According to RPBE, V_O near the SiO$_{2}$/Si(001) interface, model 2 (1.4 Å into the Si from interface 1, total charge 0, reaction: Si-Si + H2 → Si-H + H-Si) (remark: one path at one site in one model; may include a change elsewhere in the stack; the reactants have a lower arrangement; not checked against measurements) has a forward barrier of 2.01 eV and a reaction energy (final less initial state) of 0.34 eV.